Ag2RaSiS4 (I222), +2.4% [010]/[001] shear strain
functional: HSE06
mean NN distance: 2.373 Å
minimum distance from Ag to its nearest neighbors: 2.524 Å
maximum distance from Ag to its first-shell neighbors: 2.526 Å

intermetallic Zr2IrRu3 (R-3m), (0001) biaxial strain, ε∥ = +1.5%, ε⊥ = 0
functional: r2SCAN
mean NN distance: 2.765 Å
minimum distance from Ru to its nearest neighbors: 2.609 Å
maximum distance from Ru to its first-shell neighbors: 2.637 Å

Pt3S2Te2Se2, 2D sheet, ε_biax = +1% in plane
functional: r2SCAN
mean NN distance: 2.484 Å
thickness d from the bottommost to the topmost atom: 3.251 Å
minimum distance from Pt to its nearest neighbors: 2.395 Å
maximum distance from Pt to its first-shell neighbors: 2.692 Å

CoCuP (cobalt copper phosphide) (F-43m), lattice fixed to that of CoCuAs
functional: r2SCAN
mean NN distance: 2.375 Å
mean bond length between the P site and its 8 nearest neighbours: 2.375 Å

CrFe3Te4 (chromium iron telluride) (P-43m), (001) biaxial strain, ε∥ = -3%, ε⊥ = 0
functional: PBEsol
mean NN distance: 2.467 Å
minimum distance from Te to its nearest neighbors: 2.448 Å
maximum distance from Te to its first-shell neighbors: 2.568 Å

α-CsReO4 (I41/amd), at 4 GPa
functional: PBEsol
remark: doubtful
mean NN distance: 1.920 Å

MgZnS2 (magnesium zinc sulfide) (P-4m2), (001) biaxial strain, ε∥ = +1.5%, ε⊥ = 0
functional: PBEsol
mean NN distance: 2.385 Å
minimum distance from Zn to its nearest neighbors: 2.363 Å
maximum distance from Zn to its first-shell neighbors: 2.363 Å

Pb2HfO4 (lead hafnium oxide) (I4/mmm), lattice fixed to that of Ba2HfO4
functional: HSE06
mean NN distance: 2.223 Å
mean bond length between the Pb site and its 9 nearest neighbours: 2.880 Å

tiemannite (HgSe), +3% [001]/[110] shear strain
functional: r2SCAN
mean NN distance: 2.681 Å
minimum distance from Se to its nearest neighbors: 2.681 Å
maximum distance from Se to its first-shell neighbors: 2.683 Å

D024 Pt3Ti (P6_3/mmc), +3.38% [0001]/[11-20] shear strain
functional: r2SCAN
mean NN distance: 2.733 Å
minimum distance from Ti to its nearest neighbors: 2.726 Å
maximum distance from Ti to its first-shell neighbors: 2.824 Å

intermetallic VFeNi4 (Cmmm), lattice fixed to that of VFePd4
functional: PBEsol
remark: doubtful
mean NN distance: 2.627 Å
mean bond length between the Ni site and its 12 nearest neighbours: 2.707 Å

Mg2HfGeO6 (R3), +3.6% uniaxial strain along [0001], other dimensions held
functional: HSE06
mean NN distance: 1.965 Å
minimum distance from O to its nearest neighbors: 1.871 Å
maximum distance from O to its first-shell neighbors: 2.253 Å